DFT results

Formula  Case  Method  Remark  Passivation reaction energy (negative if exothermic) exchanging atoms with H2 molecules (Fermi level at mid-gap of Si) [eV]
N at the Si site with added H near the SiO₂/Si(001) interface, interface structure 2  0.8 Å into the amorphous SiO2 from interface 1  HISS  one site in one model; includes a wider rearrangement of the stack; its rebonding leaves an atom further out short of a bond; its depth differs with its charge; not checked against measurements  -1.65